## GaAlSrB₂O₇ [R3], +3% biaxial strain parallel to (0001), zero out-of-plane strain
LDA results
calculated minimum vertical band gap: 4.020 eV

## TaW4Mo [Cmm2]
MACE-MPA-0 (machine-learned potential) results
atomic volume: 16 Å3/atom

## In₄PtPd₃ [Pm]
PBEsol results
electronic DOS in a window of about ±0.2 eV centered on the Fermi energy: 0.409 states/eV per atom

## RhCaN [P4₂/mmc]
HISS results
electronic DOS in a window of about ±0.4 eV centered on the Fermi energy: 0.259 states/eV per atom

## MgCa₂TeO₆ [C2/m]
PBEsol results
average electron effective mass: 0.53 mₑ

## InRbPH [P6₃mc]
PET-OMAD-S+D3(BJ) (machine-learned potential) results
K0: 35 GPa

## MAX-phase SnHf₂N
MACE-MPA-0 (machine-learned potential) results
formation energy from the elements: -1.1 eV atom⁻¹

## GaAg₂Y₃ [P4/mmm]
PET-OMat-S (machine-learned potential) results
K0: 64 GPa

## rock salt ZrN [Fm-3m], +3% biaxial strain parallel to (111), zero out-of-plane strain
r²SCAN results
basal-plane ρλ: 7.047 10⁻¹⁶ Ω m²
c-axis resistivity–mean free path product: 7.107 10⁻¹⁶ Ω m²
strain energy Es: 38.11 meV atom⁻¹
mean biaxial stress (tension positive): 15.86 GPa

## ZrMoSeTe3 [P3m1]
rev-vdW-DF2 results
remark: doubtful: it includes the strain energy of another functional's geometry
formation energy from the elements: -0.6 eV atom⁻¹

## Zn4SSe3 [P-43m]
Stillinger-Weber (force field) results
atomic volume: 22 Å3/atom

## famatinite Cu₃SbS₄, (100)-plane biaxial strain: +2.4%
r2SCAN+SOC results
electronic DOS in a window of about ±0.2 eV centered on the Fermi energy: 0.167 states/eV per atom
strain energy Es: 5.572 meV atom⁻¹
mean biaxial stress (tension positive): 1.938 GPa